Computed values

Within G₀W₀@r2SCAN, Cs2Ti3O7 (space group P-421m) (gap: G0W0) is found to have a calculated lowest direct QP bandgap (G0W0, before subtracting the exciton binding energy) of 6.61 eV.
La4Al (space group I4/m) was studied in r²SCAN, where its net spin moment equals 0.0 μB/atom.
Within r2SCAN+U, NiF (nickel(I) fluoride) (space group Cmmm) is found to have a net spin moment of 0.0 μB/atom.
Within r2SCAN+rVV10, Pr2Rh3Ir3B4 (space group P6/mmm) is found to have a formation energy per atom of -0.7 eV per atom.
Within r2SCAN, of the electrons alone, at long wavelengths, K4Ba2Bi2O (space group I4/mmm) is found to have a linear birefringence of 0.156 and a refractive index of 2.669.
Tl4BaV2O8 (space group P42/mnm) was studied in r²SCAN, where its dn_avg/dP equals 28.84 10⁻³ per GPa, its highest photoelastic stress coefficient equals 40.98 per TPa, its maximum acousto-optical figure of merit n⁶p²/(ρv³) for longitudinal sound waves equals 86.43 10⁻¹⁵ s³/kg and its largest Brillouin scattering figure of merit n⁷p²/ρv equals 899.8 10⁻⁹ m² s/kg.
Within BEEF-vdW, SrReN3 (space group Cc) is found to have a calculated minimum direct band gap of 1.98 eV and a calculated band-gap energy (incl. SOC) of 1.82 eV.
Cd6Ti6O17(TeO3) (space group P1) was studied in r²SCAN, where its ρ_calc equals 5.93 g/cm3, its energy relative to the most stable decomposition products equals 73 meV/atom and its cohesive energy per atom equals 5.18 eV per atom.